The (11-20) surface of NiAs-type CrTe (space group P63/mmc) (8.1 Å film) was studied in GGA-PBEsol, where its net magnetic moment μ equals 1.81 Bohr magnetons per atom.

Within WC, the (1 0 0) facet of titanium vanadium oxide TiVO₄ (space group P4̄2₁m) (6.8 Å film) is found to have a net magnetic moment μ of 0.16 Bohr magnetons per atom.